Computed values

At the rVV10 level, orthorhombic gadolinium tritelluride [Cmcm] shows a net spin moment of 1.74 Bohr magnetons per atom.

According to HSE03, orthorhombic AlCoCuNi [Pmmm] has a net spin moment of 0.42 Bohr magnetons per atom.

At the r2SCAN meta-GGA level, trigonal HfN$_4$Nb$_2$V(11$\bar{2}$0) surface [P3m1] (7.4 Å thick) (remark: doubtful) shows a net spin moment of 0.16 Bohr magnetons per atom.

At the r2SCAN meta-GGA level, rhombohedral Co$_3$Cu$_3$Pt(11$\bar{2}$0) surface [R3m] (6.4 Å thick) shows a net spin moment of 0.88 Bohr magnetons per atom.

According to HISS, the (11-20) surface of RuTlF6 [R-3m] (11.6 Å film) has a net spin moment of 0.38 Bohr magnetons per atom.

At the vdW-DF-cx level, a (100) film of HfZrTa2Si2 (about 8 Å thick, with Mo for the outermost Ta) shows a net spin moment of 0.00 Bohr magnetons per atom.

At the HSE06 hybrid DFT level, monoclinic trivanadium tetrasulfide(010) surface [C2/m] (4.8 Å thick) (remark: not the ground state; doubtful) shows a net spin moment of 0.24 Bohr magnetons per atom.

According to DFT (PBEsol), Hf2WTiO8 [Imm2] has a net spin moment of 0.17 Bohr magnetons per atom.

According to DFT (PBEsol), a (11$\bar{2}$0)-cut slab of As$_2$IrLa (~10 Å thick, indexed on the ordered crystal's axes, outermost La replaced by Pr) has a net spin moment of 0.24 Bohr magnetons per atom.

At the r2SCAN meta-GGA level, tetragonal CoFe$_2$Pd$_3$(101) surface [P4/mmm] (10.3 Å thick) shows a net spin moment of 1.59 Bohr magnetons per atom.

According to DFT (PBEsol), orthorhombic MoO$_3$Y(100) surface [Pnma] (11.8 Å thick) (remark: not the ground state) has a net spin moment of 0.00 Bohr magnetons per atom.

According to r2SCAN meta-GGA, cubic Br$_6$CrCs$_2$K(110) surface [Fm$\bar{3}$m] (11.8 Å thick) has a net spin moment of 0.30 Bohr magnetons per atom.